DFT results

| Compound | System | Method | Remark | Vertical level above valence band of Ge (charge -2 to -3) [eV] | Relaxation energy after the vertical transition (charge -2 to -3) [eV] | Vertical level above valence band of Ge (charge -3 to -2) [eV] | Relaxation energy after the vertical transition (charge -3 to -2) [eV] | Mass-weighted displacement ΔQ between the charge states (-2/-3) [amu^½ Å] |
|---|---|---|---|---|---|---|---|---|
| missing Ge atom close to the SiO2/Ge(001) heterointerface | 2.0 Å into the Ge from interface 1, at a site bonded to 4 Ge | HSE06 | one site in one model; one charge is only metastable; not converged with the cell's size; this method missed its lab check | 1.15 | 0.10 | 0.95 | 0.09 | 2.4 |